compound & symmetry & system & functional & film n at 365 nm & extinction coefficient κ of the film at a wavelength of 365 nm \\
\hline
ZnCr5Se8 & C2/m & gap: HSE06, wavelength: 365, period: 100, width: 30, height: 150 & r2SCAN, with independent particles & 3.00 & 1.54 \\